Relaxed structures from a DFT study of these cases:
- Ge on Ga's site with added H near the interface of Al2O3 on cation-terminated In0.5Ga0.5As(001)
- Ge on Ga's site near the interface of Al2O3 on cation-terminated In0.5Ga0.5As(001)

They can include metastable forms and reference structures, such as a clean host or a free molecule. Learned potentials proposed many of the starting structures, and made any amorphous part.

A periodic cell (Al58As48Ga27GeH3In28O98, charge +2), relaxed in r2SCAN:
263
Lattice="11.849 0 0 0 11.7451 0 0.4268 0.5867 31.418" pbc="T T T"
In 0.481 0.109 0.047
In 6.547 5.628 0.008
Ga 9.116 3.135 0.097
O 7.905 10.599 0.131
Ga 2.674 3.308 0.226
In 11.454 6.606 0.268
In 6.157 0.062 0.452
Ga 9.002 9.279 0.846
Ga 2.933 9.166 0.854
As 4.406 4.742 1.509
As 7.675 1.81 1.658
As 10.283 4.714 1.66
As 7.561 7.467 1.739
As 1.707 1.663 1.819
As 1.573 7.465 1.831
As 10.577 10.785 1.884
As 4.449 10.63 2.003
In 0.083 3.223 3.1
In 5.954 3.274 3.057
Ga 9.049 0.371 3.215
Ga 3.139 6.084 3.176
Ga 8.912 6.077 3.231
In 6.029 8.963 3.266
In 0.113 9.119 3.303
Ga 3.037 0.351 3.382
As 1.724 4.636 4.627
As 7.667 10.538 4.618
As 4.498 1.804 4.705
As 10.343 1.849 4.706
As 7.55 4.634 4.687
As 4.366 7.598 4.728
As 10.327 7.578 4.668
As 1.718 10.549 4.788
In 6.067 0.246 6.105
In 11.919 0.317 6.137
Ga 3.082 3.223 6.133
In 0.132 6.134 6.089
Ga 8.991 9.077 6.113
Ga 8.958 3.24 6.161
In 6.009 6.144 6.15
Ga 3.062 9.086 6.213
As 7.626 1.731 7.624
As 1.718 1.754 7.606
As 4.419 4.682 7.636
As 10.358 4.701 7.606
As 1.686 7.6 7.636
As 7.618 7.631 7.615
As 4.456 10.564 7.633
As 10.338 10.553 7.602
In 0.123 3.231 9.045
Ga 3.067 0.28 9.06
Ga 8.992 0.271 9.059
In 6.036 3.213 9.065
Ga 3.063 6.145 9.074
Ga 9.005 6.173 9.052
In 6.024 9.082 9.094
In 11.924 9.083 9.06
As 10.403 1.723 10.524
As 4.413 1.778 10.549
As 7.649 4.692 10.543
As 1.683 10.55 10.528
As 1.674 4.723 10.555
As 4.439 7.577 10.567
As 10.352 7.613 10.573
As 7.631 10.563 10.571
Ga 9.138 3.295 11.923
Ga 3.011 9.037 11.945
In 5.955 0.245 11.972
In 11.985 0.282 12.029
Ga 3.021 3.24 11.97
In 6.089 6.162 12.045
Ga 8.95 9.046 12.005
In 11.949 6.166 12.067
As 7.856 1.637 13.323
As 4.386 4.719 13.447
As 4.373 10.49 13.382
As 1.667 1.843 13.476
As 1.662 7.669 13.546
As 10.396 10.449 13.482
As 10.382 4.672 13.565
As 7.666 7.603 13.571
H 7.296 2.545 14.42
Ga 3.05 0.281 14.725
Ga 3.034 6.17 14.932
In 6.008 9.142 14.883
Ge 9.109 11.946 14.916
In 11.962 3.24 15.095
Ga 9.022 6.107 15.056
In 11.832 8.953 15.128
In 5.607 3.492 15.351
As 1.618 10.713 16.209
As 7.49 10.792 16.299
As 4.461 1.42 16.381
As 4.509 7.593 16.387
As 10.402 1.568 16.496
As 1.784 4.728 16.501
As 7.65 4.581 16.563
As 10.382 7.42 16.723
Ga 2.917 9.081 17.429
Ga 8.8 9.135 17.526
Ga 3.048 2.913 17.672
In 6.411 6.499 17.836
Ga 8.867 2.798 18.003
In 0.491 0.43 18.082
O 1.53 8.035 18.141
In 6.077 0.455 18.374
In 0.558 6.196 18.363
O 7.37 8.234 18.375
O 1.591 2.143 18.593
O 7.869 1.499 18.937
O 4.352 3.354 18.928
H 9.736 3.674 18.937
O 2.815 10.056 19.089
O 8.764 10.217 19.11
O 3.36 6.033 19.507
O 4.3 0.737 19.602
Al 1.36 8.998 19.599
O 5.751 10.323 19.651
O 0.737 4.632 19.788
Al 4.58 4.856 19.796
O 6.07 5.857 19.795
Al 7.244 9.348 19.777
O 11.509 9.36 19.818
O 11.677 11.79 19.982
Al 1.151 2.962 20.102
Al 10.208 10.674 20.148
Al 4.039 10.819 20.162
O 11.829 6.978 20.463
Al 4.385 2.265 20.611
Al 8.034 1.488 20.778
O 11.461 2.522 20.823
O 6.29 2.212 20.881
O 2.294 8.334 20.939
Al 3.114 6.821 21.008
O 9.59 0.503 21.127
O 2.619 2.943 21.088
O 7.206 8.237 21.185
Al 0.472 5.53 21.277
Al 11.024 8.356 21.334
O 4.77 4.031 21.372
Al 6.22 6.733 21.377
O 9.598 9.542 21.389
O 8.582 3.115 21.494
Al 11.433 0.885 21.688
O 3.217 10.623 21.798
Al 6.725 3.697 21.917
O 7.355 11.926 21.917
Al 10.306 3.309 21.963
O 2.142 5.67 21.996
O 4.57 6.933 21.982
O 4.323 1.191 22.177
O 10.97 4.929 22.249
O 1.277 0.938 22.394
O 6.942 5.446 22.359
Al 3.08 4.09 22.452
O 9.924 7.403 22.46
Al 8.519 8.561 22.495
O 0.363 9.068 22.507
Al 2.182 9.251 22.471
Al 5.999 1.073 22.638
Al 8.994 11.502 22.827
Al 2.889 12.094 22.843
O 10.877 11.439 23.034
O 11.031 2.299 23.235
O 6.534 2.689 23.355
Al 10.286 6.057 23.516
O 1.621 3.754 23.607
O 2.906 8.101 23.63
O 4.186 4.746 23.701
O 8.576 9.966 23.666
Al 1.085 2.061 23.814
Al 3.832 6.559 23.828
O 7.633 7.689 23.817
Al 11.832 10.227 23.82
O 8.847 1.183 23.95
Al 7.262 5.999 24.059
O 1.826 10.343 24.055
O 8.957 5.179 24.236
O 6.191 0.455 24.385
O 2.822 1.291 24.368
O 11.783 6.371 24.436
Al 7.341 1.783 24.621
Al 1.205 5.116 24.738
O 5.332 6.815 24.715
Al 10.332 1.674 24.907
Al 8.201 8.935 25.096
Al 2.435 8.987 25.098
O 12.113 1.447 25.237
Al 5.063 4.605 25.245
O 6.816 4.764 25.245
O 2.659 5.946 25.25
O 11.046 9.55 25.233
O 6.385 9.537 25.385
O 9.502 7.55 25.537
Al 8.559 4.139 25.708
Al 11.436 7.772 25.709
O 10.264 3.357 25.769
Al 3.716 1.44 25.9
Al 5.429 8.154 25.895
Al 6.099 11.21 25.862
O 4.66 2.994 25.969
O 7.854 2.519 26.082
O 1.276 8.317 26.21
O 3.761 8.748 26.21
O 9.767 0.49 26.264
O 1.064 4.299 26.31
O 4.589 11.777 26.544
O 8.618 9.687 26.694
Al 10.308 10.5 26.704
Al 0.759 1.041 26.849
O 4.562 5.339 26.894
Al 2.65 5.096 27.029
O 11.168 6.563 27.048
O 2.415 1.477 27.132
Al 11.441 3.662 27.088
Al 9.403 6.643 27.051
O 6.604 7.457 27.073
O 12.115 11.166 27.06
O 6.966 12.043 27.204
O 8.754 5.03 27.254
Al 8.481 1.26 27.369
Al 2.627 8.089 27.596
Al 4.889 3.646 27.743
O 11.568 2.066 27.869
O 1.944 6.446 27.981
Al 7.653 8.822 28.035
Al 5.63 6.317 28.12
O 3.135 3.799 28.213
O 10.84 9.441 28.211
Al 12.133 6.2 28.448
O 4.194 7.545 28.397
O 6.074 9.699 28.43
Al 5.436 12.084 28.362
O 4.94 2.074 28.473
O 8.847 2.648 28.547
O 6.3 4.598 28.473
O 8.887 7.452 28.463
Al 12.228 10.409 28.621
Al 8.047 4.204 28.721
O 11.77 4.49 28.685
O 1.978 9.514 28.687
Al 3.107 1.94 28.764
O 9.255 12.027 28.808
Al 10.557 1.418 29.223
O 3.732 11.89 29.154
Al 5.212 8.553 29.425
Al 10.011 8.463 29.461
O 8.45 9.483 29.528
O 6.211 7.104 29.737
O 11.451 7.174 29.681
O 11.762 11.772 29.716
Al 3.039 10.46 29.763
Al 8.098 11.143 29.789
O 6.54 12.009 29.834
O 1.745 2.131 29.925
Al 0.654 3.532 30.019
O 8.349 4.741 30.436
O 10.909 2.675 30.574
O 4.197 9.366 30.583
H 4.158 3.262 30.686
O 1.501 4.651 31.069
O 10.483 8.81 31.181
O 2.151 10.767 31.25

A periodic cell (Al58As48Ga27GeH3In28O98, charge +1, net moment 1 μB), relaxed in r2SCAN:
263
Lattice="11.849 0 0 0 11.7451 0 0.4268 0.5867 31.418" pbc="T T T"
In 6.543 5.627 0.018
In 0.467 0.116 0.056
Ga 9.106 3.139 0.102
O 7.893 10.603 0.133
Ga 2.671 3.311 0.232
In 11.452 6.598 0.272
In 6.144 0.065 0.456
Ga 8.99 9.277 0.843
Ga 2.914 9.172 0.855
As 4.402 4.733 1.5
As 7.663 1.811 1.651
As 10.274 4.71 1.657
As 7.554 7.463 1.737
As 1.7 1.662 1.816
As 1.567 7.461 1.821
As 10.567 10.775 1.877
As 4.438 10.625 2
In 0.068 3.211 3.103
In 5.938 3.262 3.063
Ga 9.036 0.36 3.202
Ga 3.127 6.072 3.166
Ga 8.9 6.067 3.233
In 6.016 8.954 3.265
In 0.099 9.106 3.302
Ga 3.023 0.341 3.384
As 1.717 4.622 4.608
As 7.661 10.528 4.598
As 4.484 1.788 4.704
As 10.327 1.827 4.687
As 7.541 4.615 4.679
As 4.354 7.577 4.709
As 10.32 7.559 4.661
As 1.705 10.532 4.779
In 6.06 0.225 6.1
In 11.897 0.296 6.129
Ga 3.059 3.205 6.132
In 0.122 6.103 6.084
In 5.991 6.121 6.142
Ga 8.976 9.061 6.101
Ga 8.945 3.207 6.155
Ga 3.048 9.058 6.201
As 1.679 1.74 7.589
As 7.618 1.699 7.617
As 4.406 4.654 7.621
As 10.356 4.655 7.581
As 1.677 7.567 7.619
As 7.602 7.612 7.58
As 4.449 10.53 7.602
As 10.325 10.527 7.588
Ga 3.044 0.253 9.012
Ga 8.989 6.132 9.002
In 11.912 9.05 9.046
Ga 8.972 0.224 9.071
In 6.023 3.185 9.062
In 11.929 3.184 9.076
Ga 3.047 6.107 9.07
In 6.005 9.044 9.079
As 4.391 1.719 10.489
As 1.664 4.676 10.549
As 7.644 4.681 10.498
As 4.427 7.542 10.549
As 10.332 7.559 10.516
As 1.691 10.513 10.483
As 10.346 1.684 10.551
As 7.606 10.502 10.555
In 5.972 0.252 11.945
Ga 3.06 3.202 11.945
Ga 3.012 9.013 11.932
Ga 8.999 3.214 11.958
In 6.069 6.107 12.021
In 11.936 6.15 12.034
Ga 8.94 8.968 11.973
In 11.953 11.938 11.988
As 1.728 1.704 13.399
As 7.515 1.818 13.376
As 4.452 4.623 13.448
As 4.399 10.448 13.361
As 10.362 10.372 13.413
As 10.382 4.628 13.506
As 1.673 7.63 13.528
As 7.644 7.539 13.577
Ge 8.889 11.937 14.695
Ga 3.07 11.923 14.775
In 0.217 3.172 14.923
Ga 3.139 6.149 14.851
In 5.992 9.101 14.914
In 5.955 3.169 15.015
Ga 8.995 5.999 15.05
In 11.762 8.884 15.046
H 9.35 2.74 15.365
As 10.151 1.757 16.196
As 1.483 10.677 16.214
As 4.53 1.385 16.332
As 1.948 4.557 16.332
As 7.5 10.738 16.321
As 4.433 7.609 16.429
As 7.585 4.55 16.578
As 10.359 7.357 16.688
Ga 2.771 9.052 17.499
Ga 8.802 9.098 17.561
Ga 3.158 2.828 17.655
In 6.371 6.5 17.806
In 0.568 5.956 17.967
Ga 8.829 2.852 18.058
O 1.469 7.876 18.212
In 6.088 0.405 18.327
O 7.373 8.201 18.418
O 1.683 2.091 18.624
In 1.29 11.759 18.591
O 7.874 1.499 18.95
O 4.4 3.34 18.946
H 9.772 3.66 18.986
O 2.828 10.224 19.028
O 8.749 10.198 19.16
O 3.433 6.041 19.509
O 4.297 0.743 19.628
O 0.726 4.713 19.714
O 5.741 10.289 19.711
Al 4.633 4.851 19.79
O 6.12 5.852 19.805
Al 0.964 8.415 19.773
Al 7.231 9.337 19.791
O 11.324 9.314 19.837
Al 1.171 3.02 20.05
O 11.764 11.736 20.11
Al 10.187 10.728 20.168
Al 4.073 10.817 20.184
Al 4.404 2.279 20.612
O 11.892 7.127 20.655
Al 8.05 1.502 20.777
O 11.508 2.561 20.812
O 6.306 2.215 20.91
O 2.345 8.371 20.887
Al 3.178 6.848 20.991
O 9.631 0.561 21.112
O 2.622 2.998 21.073
Al 0.507 5.57 21.241
O 7.217 8.253 21.223
O 4.798 4.047 21.383
Al 6.245 6.735 21.374
O 8.597 3.143 21.487
Al 10.913 8.468 21.477
O 9.547 9.707 21.535
Al 11.467 0.923 21.712
O 3.243 10.651 21.817
Al 10.327 3.34 21.929
Al 6.744 3.713 21.922
O 7.386 11.935 21.919
O 2.172 5.698 21.962
O 4.605 6.969 21.998
O 4.335 1.228 22.197
O 10.973 4.984 22.19
O 1.307 0.973 22.418
Al 3.099 4.121 22.44
O 6.968 5.464 22.373
Al 2.191 9.289 22.434
O 9.852 7.462 22.505
O 0.366 9.156 22.512
Al 6.024 1.102 22.623
Al 8.439 8.626 22.568
Al 9.018 11.481 22.818
Al 2.914 12.121 22.869
O 10.892 11.504 23.091
O 11.05 2.348 23.221
O 6.559 2.714 23.364
Al 10.295 6.075 23.491
O 1.628 3.8 23.6
O 2.889 8.125 23.608
O 4.187 4.781 23.699
Al 1.11 2.105 23.821
Al 3.826 6.589 23.823
O 8.532 10.007 23.752
O 8.863 1.197 23.931
O 7.592 7.716 23.875
Al 11.867 10.301 23.86
Al 7.298 6.008 24.064
O 1.854 10.386 24.066
O 8.98 5.201 24.236
O 6.2 0.472 24.378
O 2.837 1.339 24.384
O 11.778 6.402 24.42
Al 7.363 1.79 24.612
Al 1.204 5.148 24.738
O 5.297 6.822 24.757
Al 10.344 1.681 24.882
Al 2.435 9.006 25.086
O 12.124 1.471 25.231
Al 5.069 4.677 25.25
Al 8.178 8.954 25.156
O 11.05 9.579 25.235
O 6.831 4.798 25.257
O 2.654 5.978 25.251
O 6.366 9.558 25.425
O 9.494 7.583 25.563
Al 8.571 4.15 25.71
Al 11.427 7.801 25.712
O 10.271 3.369 25.76
Al 3.727 1.489 25.911
Al 5.417 8.168 25.923
Al 6.096 11.241 25.86
O 4.662 3.048 25.97
O 7.861 2.534 26.076
O 1.272 8.339 26.198
O 3.751 8.778 26.208
O 9.77 0.506 26.256
O 1.063 4.323 26.306
O 4.592 11.817 26.546
O 8.616 9.711 26.733
Al 10.305 10.523 26.712
Al 0.764 1.065 26.848
O 4.559 5.375 26.912
Al 2.65 5.122 27.03
O 11.173 6.578 27.043
O 2.417 1.508 27.137
Al 11.441 3.679 27.084
Al 9.407 6.657 27.064
O 6.614 7.474 27.086
O 12.117 11.19 27.059
O 6.967 12.066 27.203
O 8.768 5.04 27.257
Al 8.486 1.276 27.363
Al 2.625 8.117 27.592
Al 4.888 3.677 27.741
O 11.564 2.083 27.863
O 1.946 6.473 27.979
Al 5.634 6.338 28.132
Al 7.658 8.833 28.065
O 3.133 3.826 28.214
O 10.851 9.453 28.211
Al 12.137 6.215 28.446
O 4.199 7.579 28.388
Al 5.44 12.119 28.363
O 4.938 2.103 28.467
O 8.848 2.66 28.542
O 6.306 4.617 28.469
O 8.894 7.46 28.481
O 6.089 9.711 28.459
Al 12.232 10.43 28.62
Al 8.05 4.215 28.722
O 11.772 4.505 28.681
O 1.983 9.542 28.678
Al 3.106 1.969 28.773
O 9.257 12.038 28.802
Al 10.557 1.433 29.219
O 3.738 11.915 29.157
Al 5.211 8.569 29.439
Al 10.025 8.476 29.469
O 8.468 9.498 29.543
O 6.201 7.115 29.748
O 11.461 7.189 29.678
O 11.758 11.788 29.711
Al 3.042 10.484 29.762
Al 8.097 11.159 29.79
O 6.546 12.038 29.829
O 1.733 2.142 29.917
Al 0.648 3.545 30.021
O 8.345 4.748 30.434
O 10.903 2.687 30.568
O 4.188 9.382 30.584
H 4.133 3.245 30.676
O 1.502 4.662 31.066
O 10.486 8.809 31.189
O 2.141 10.779 31.242

A periodic cell (Al58As48Ga27GeH3In28O98, charge +2), relaxed in r2SCAN:
263
Lattice="11.849 0 0 0 11.7451 0 0.4268 0.5867 31.418" pbc="T T T"
In 6.531 5.625 0.015
In 0.464 0.11 0.055
Ga 9.097 3.132 0.104
O 7.886 10.597 0.138
Ga 2.662 3.31 0.24
In 11.44 6.585 0.272
In 6.132 0.05 0.46
Ga 2.902 9.158 0.849
Ga 8.978 9.267 0.848
As 4.387 4.733 1.504
As 7.648 1.8 1.652
As 10.257 4.702 1.663
As 7.534 7.458 1.74
As 1.681 1.658 1.82
As 1.55 7.452 1.824
As 10.552 10.772 1.878
As 4.418 10.614 2
In 0.042 3.197 3.11
In 5.918 3.25 3.057
Ga 9.015 0.348 3.205
Ga 3.106 6.064 3.172
Ga 8.877 6.058 3.233
In 5.989 8.941 3.269
In 0.076 9.097 3.297
Ga 3 0.329 3.382
As 1.693 4.611 4.615
As 7.633 10.514 4.607
As 4.458 1.779 4.702
As 10.299 1.814 4.701
As 7.514 4.604 4.678
As 4.329 7.569 4.723
As 10.293 7.553 4.661
As 1.678 10.522 4.779
In 6.026 0.214 6.098
In 11.87 0.276 6.133
Ga 3.032 3.189 6.132
In 0.095 6.1 6.077
In 5.964 6.101 6.143
Ga 8.947 9.045 6.106
Ga 8.908 3.197 6.156
Ga 3.011 9.049 6.204
As 1.653 1.72 7.596
As 7.572 1.694 7.624
As 4.37 4.643 7.628
As 10.329 4.648 7.575
As 1.637 7.562 7.629
As 7.577 7.584 7.593
As 4.401 10.53 7.608
As 10.293 10.51 7.599
Ga 3.001 0.237 9.036
Ga 8.972 6.107 9.009
Ga 8.934 0.22 9.058
In 5.964 3.161 9.074
In 11.9 3.175 9.059
Ga 3.004 6.095 9.068
In 5.955 9.023 9.053
In 11.864 9.027 9.065
As 4.323 1.715 10.534
As 10.319 1.68 10.538
As 7.623 4.64 10.496
As 4.375 7.532 10.543
As 1.631 10.502 10.514
As 7.555 10.486 10.518
As 1.627 4.656 10.555
As 10.308 7.513 10.553
Ga 8.865 8.945 11.925
Ga 2.953 8.983 11.937
In 5.918 11.952 11.921
In 11.925 0.233 12.007
Ga 2.963 3.182 11.996
Ga 8.989 3.194 11.957
In 6.052 6.102 11.967
In 11.905 6.077 12.079
As 10.28 10.364 13.345
As 4.316 10.454 13.349
As 7.522 1.74 13.355
As 4.463 4.604 13.405
As 1.571 1.777 13.527
As 7.574 7.548 13.541
As 10.295 4.603 13.574
As 1.62 7.609 13.55
Ge 8.866 11.886 14.61
Ga 3.182 6.154 14.82
Ga 2.961 11.915 14.751
In 5.973 9.152 14.865
In 5.913 3.093 14.982
Ga 9.022 6.146 15.047
In 11.647 8.856 15.063
In 11.817 3.169 15.157
H 9.895 0.995 15.37
As 2.083 4.438 16.207
As 1.414 10.645 16.181
As 4.532 1.275 16.3
As 7.527 10.745 16.272
As 4.441 7.649 16.406
As 7.553 4.561 16.498
As 10.37 7.334 16.76
As 10.902 2.091 17.407
Ga 2.781 9.123 17.48
Ga 8.837 9.091 17.5
Ga 3.245 2.738 17.65
Ga 8.61 2.697 17.742
In 6.373 6.523 17.779
H 11.253 3.348 18.185
In 1.682 5.801 18.243
O 1.536 7.875 18.218
In 6.063 0.342 18.293
O 7.374 8.222 18.36
In 1.159 11.79 18.52
O 1.823 2.051 18.708
O 7.807 1.504 18.896
O 4.42 3.377 18.947
O 2.836 10.306 18.969
O 8.753 10.207 19.121
O 3.403 6.037 19.543
O 4.379 0.767 19.63
O 5.742 10.287 19.639
Al 7.248 9.341 19.744
O 0.858 4.661 19.808
Al 4.677 4.854 19.819
O 6.096 5.915 19.783
Al 0.931 8.39 19.757
O 11.288 9.265 19.8
Al 1.254 2.954 20.13
Al 10.187 10.712 20.152
Al 4.067 10.845 20.154
O 11.799 11.66 20.168
Al 4.46 2.283 20.635
Al 8.061 1.505 20.748
O 11.937 7.112 20.698
O 11.537 2.539 20.806
O 6.345 2.246 20.904
O 2.352 8.4 20.851
O 9.636 0.565 21.073
O 2.7 2.974 21.137
Al 3.181 6.893 21.065
O 7.233 8.276 21.19
Al 0.531 5.558 21.293
O 8.641 3.156 21.419
O 4.841 4.072 21.395
Al 6.278 6.761 21.374
Al 10.916 8.457 21.472
O 9.555 9.711 21.524
Al 11.482 0.897 21.713
O 3.251 10.669 21.79
Al 10.357 3.325 21.93
Al 6.789 3.723 21.926
O 7.399 11.937 21.893
O 2.211 5.708 21.998
O 4.639 6.978 21.984
O 4.38 1.219 22.201
O 10.98 4.972 22.198
O 1.325 0.982 22.413
O 7 5.477 22.355
Al 2.188 9.317 22.414
Al 3.127 4.12 22.483
O 9.85 7.458 22.49
O 0.367 9.168 22.492
Al 6.06 1.095 22.638
Al 8.446 8.638 22.554
Al 9.027 11.484 22.805
Al 2.936 12.136 22.859
O 10.895 11.503 23.079
O 11.069 2.341 23.221
O 6.605 2.715 23.359
Al 10.29 6.078 23.491
O 1.634 3.807 23.604
O 2.893 8.126 23.573
O 4.213 4.785 23.721
O 8.537 10.014 23.739
Al 1.123 2.104 23.827
O 7.595 7.725 23.85
O 8.88 1.203 23.915
Al 3.824 6.589 23.866
Al 11.868 10.301 23.852
O 1.86 10.388 24.044
Al 7.295 6.021 24.066
O 8.979 5.201 24.23
O 6.23 0.473 24.38
O 2.854 1.348 24.376
O 11.78 6.404 24.409
Al 7.39 1.789 24.62
Al 1.201 5.154 24.747
O 5.314 6.842 24.752
Al 10.355 1.683 24.886
Al 2.438 9.005 25.063
Al 8.181 8.96 25.145
O 12.135 1.463 25.23
O 2.652 5.99 25.247
O 11.051 9.581 25.226
Al 5.089 4.651 25.267
O 6.841 4.802 25.255
O 6.376 9.562 25.418
O 9.494 7.581 25.549
Al 8.584 4.155 25.709
Al 11.429 7.806 25.706
O 10.286 3.375 25.752
Al 3.732 1.482 25.917
Al 5.424 8.181 25.93
Al 6.108 11.242 25.865
O 4.678 3.033 25.977
O 7.877 2.539 26.078
O 1.276 8.341 26.177
O 3.751 8.781 26.186
O 9.771 0.51 26.252
O 1.072 4.325 26.309
O 4.598 11.81 26.54
O 8.621 9.712 26.723
Al 10.306 10.525 26.711
Al 0.767 1.063 26.853
O 4.561 5.367 26.904
Al 2.655 5.12 27.041
O 11.177 6.584 27.036
O 2.421 1.506 27.137
Al 11.446 3.681 27.087
Al 9.409 6.663 27.06
O 6.624 7.474 27.08
O 12.115 11.188 27.056
O 6.971 12.072 27.205
O 8.777 5.043 27.255
Al 8.491 1.279 27.37
Al 2.626 8.122 27.577
Al 4.892 3.67 27.754
O 11.565 2.083 27.861
O 1.946 6.479 27.972
Al 5.64 6.338 28.123
Al 7.661 8.837 28.059
O 3.139 3.825 28.22
O 10.849 9.452 28.208
Al 12.138 6.22 28.444
O 4.206 7.582 28.361
O 6.084 9.711 28.443
Al 5.442 12.111 28.368
O 4.939 2.096 28.474
O 8.853 2.663 28.542
O 6.311 4.617 28.462
O 8.894 7.464 28.476
Al 12.232 10.427 28.618
Al 8.055 4.219 28.722
O 11.776 4.509 28.68
O 1.983 9.539 28.666
Al 3.106 1.963 28.779
O 9.258 12.041 28.804
Al 10.56 1.434 29.222
O 3.736 11.909 29.155
Al 5.208 8.569 29.427
Al 10.022 8.476 29.469
O 8.465 9.501 29.537
O 6.194 7.112 29.742
O 11.461 7.191 29.676
O 11.759 11.787 29.708
Al 3.038 10.477 29.758
Al 8.1 11.161 29.795
O 6.544 12.03 29.832
O 1.728 2.142 29.916
Al 0.644 3.546 30.025
O 8.34 4.747 30.436
O 10.9 2.688 30.569
O 4.181 9.371 30.577
H 4.123 3.236 30.688
O 1.494 4.663 31.072
O 10.471 8.797 31.193
O 2.132 10.768 31.235
